r2SCAN gives Rb3AlO3 [No. 12] a theoretical min. direct gap of 3.42 eV.

r2SCAN gives NaDyO2 [No. 15] a shear modulus of 66 GPa and a modulus of elasticity in tension of 163 GPa.

r2SCAN gives the (110) surface of C15 MgZn2 [Fd-3m] a WF of 4.4 eV.

r²SCAN+rVV10 predicts that a (010)-oriented CuSi2P3 surface [No. 9] has a specific surface energy of 1.1 J/m^2.

r²SCAN+rVV10 predicts that Ag2CdSnTe3S [Cm] has a formation energy of -0.3 eV per atom.

r2SCAN gives a (411)-oriented ZrPt8 surface [No. 139] a specific surface energy of 2.0 J/m^2.

r2SCAN predicts that a (10-12)-oriented LaCrTeO6 surface [No. 163] has a specific surface energy of 1.2 J/m^2.

r2SCAN predicts that Ca2CdZnS4 [No. 121] has a formation energy of -1.5 eV per atom.

Boltzmann equation in r²SCAN+U gives Ni15Ti4O24 [No. 164] (remark: without scattering by spins) a ratio of κph along the most conductive direction to that along the least conductive (300 K, Boltzmann equation, r²SCAN+U) of 1.08, a κ_lat along the lowest-conductivity axis (T = 300 K, BTE, r²SCAN+U) of 14.69 W/m·K and a κl,avg at T = 300 K from r²SCAN+U of 15.4 W/m·K.

r2SCAN predicts that Bi6FeNb3O18 [No. 1] has a B0 of 71 GPa.

PBEsol predicts that Co24Pt5 [I-43m] has a V/N of 11 Å^3/atom.

an index that was given by hand predicts that Ti3GeO8 [P2/m] (gap: HSE06, wavelength: 193, period: 100, width: 30, height: 150) (remark: with an index that was given by hand) has a wire-grid polarisation extinction ratio for 193 nm light of 34.0 dB, a TM transmittance of the wire-grid polarizer at 193 nm of 30 %, a refractive index n of the film at 193 nm of 2.07 and an optical constant k of the film at 193 nm of 1.08.

r2SCAN predicts that Y2Ge5 [No. 59] has a current spin polarisation (positive for majority spin) of 0.00 %, a smallest principal value of the plasma frequency tensor of 1.59 eV, a max. eigenvalue of the ωp tensor of 6.05 eV, a ρλ product of 17.0 10⁻¹⁶ Ω m², a resistivity–mean free path product along the most favorable axis of 11.3 10⁻¹⁶ Ω m² and a resistivity scaling figure of merit ρ0 × λ (worst axis) of 106.2 10⁻¹⁶ Ω m².

Boltzmann equation in r²SCAN gives perovskite CaHfO3 a coherence fraction κC/(κP + κC) at 300 K from r2SCAN BTE calculations of 10.14 %, a r2SCAN Boltzmann-transport lattice thermal conductivity anisotropy (highest/lowest direction) at 300 K of 1.17, a lowest directional κL at 300 K (r2SCAN) of 4.47 W/m·K, a mean relative phonon linewidth at 300 K (BTE, r2SCAN) of 2.34 % and a directionally averaged lattice thermal conductivity κL at 300 K from the r2SCAN phonon BTE of 4.91 W/m·K.

Meep, on r²SCAN gives Ba2IrGa [R3m] a wire-grid polarisation extinction ratio for 365 nm light of 16.4 dB and a TM transmittance of the wire-grid polarizer at 365 nm of 61 %.

Boltzmann equation in r²SCAN+U predicts that NaFeSnO4 [No. 26] has a proportion of κ_lat due to intermode phonon tunnelling at 300 K (Boltzmann transport, r²SCAN+U) of 7.01 % and a r2SCAN+U average phonon linewidth-to-frequency ratio at 300 K of 1.9 %.